DFT results

Calculations on C on O's site next to interstitial H in bixbyite In2O3 (Ia-3) with HSE06 (remark: the host may rearrange around C_O–H_i(+5); C_O–H_i(+5) may not be converged) yield a metastable ε(6+/5+) − E_v of 1.14 eV, a metastable E_c − ε(6+/5+) of 1.46 eV, a metastable ε(5+/4+) − E_v of 2.00 eV and a metastable E_c − ε(5+/4+) of 0.61 eV.
With HSE06, we obtain for a sulfur-for-carbon substitution adjacent to a boron-for-carbon substitution in 4H-silicon carbide an ε(1+/0) − E_v of 2.94 eV, an E_c − ε(1+/0) of 0.20 eV, an ε(0/1-) − E_v of 3.06 eV and an E_c − ε(0/1-) of 0.08 eV.
Calculations on a random substitutional alloy of Y2Mo1.25Ti0.75O7 (#88) with r2SCAN+U yield a formation energy of -3.22 eV/atom.
With r2SCAN with HSE06 band edges, we obtain for P on C's site in Mg2C (Fm-3m) (in the growth that favours it most) an E_form (E_F at midgap) of -0.09 eV.